{"formula": "aq. reaction forming SiF(OH)3 plus SiH(GeH3)3 from HF plus Si(OH)3(Si(GeH3)3)", "case": "in pure water, 1 M undissociated molecules, continuum solvation only", "xc": "PBE0-D3(BJ)/SMD//B3LYP-D4", "remark": "checked against only a few measurements; the continuum hydrates HF too weakly", "Gibbs energy of reaction at 25 °C [kJ/mol]": -127.8}
{"formula": "amorphous SiO2 slab with an areal density of 4.1 OH per nm²", "case": "etch step (*O)2SiF2 + HF(g) + NH3(g) → (*O)SiF3 + *OH + NH3(g) (HF breaking the Si-O back bond, with NH3 as the proton's relay), initial bond lengths at one Si site: Si–F 1.58 and 1.58 Å, Si–O 1.59 and 1.61 Å, cell area 1.45 nm²", "xc": "ωB97M-V//r2SCAN+rVV10", "remark": "not checked against measurements; a better way to the gas may need less; one patch of a glass that a learned potential made; one site of one small amorphous model; the product is barely a minimum; the reference surface relaxed to a lower form; the surface is metastable, as it has a lower form", "desorption energy of the gaseous product [eV]": 0.75}
{"formula": "amorphous In-Ga-Zn oxide (In:Ga:Zn = 3:2:1)", "case": "In atom (bonded to 5 O; to 6 O without the defect; 2.34 Å from the defect) at an O vacancy (charge +2; the missing O was bonded to 4 In; nearest metals In at 2.3 Å, In at 2.4 Å, In at 2.6 Å, In at 2.7 Å and Ga at 3.3 Å)", "xc": "r2SCAN", "remark": "such values missed their lab check, which had only other elements; a learned potential made the glass; the structure isn't a minimum in HSE06", "quadrupole coupling C_Q of ¹¹⁵In [MHz]": 74, "field-gradient asymmetry η": 0.78}
{"formula": "one calcium atom on free-standing monolayer 1H-WS2 with a vacancy of one tungsten and all its six sulfur neighbours", "case": "at its landing site", "xc": "r2SCAN+rVV10", "Bader charge of Ca [e]": 1.47, "Hirshfeld moment of Ca [μB]": 0.12, "net spin moment [μB]": 4, "shortest Ca-S distance [Å]": 3.23, "shortest Ca-W distance [Å]": 3.38}